DFT results

At the WC level, GaAl2P2Sb (#44) shows a hole conductivity effective mass (directional harmonic mean) of 0.231 mₑ.

According to TASK, RbScSe2 (#164) has a hole conductivity effective mass (directional harmonic mean) of 0.481 mₑ.

According to MS1, RbIBr2 (rubidium dibromoiodate) (#166) has a hole conductivity effective mass (directional harmonic mean) of 1.634 mₑ.

According to r2SCAN-L, LiCdSeI (R3m) has a hole conductivity effective mass (directional harmonic mean) of 0.399 mₑ.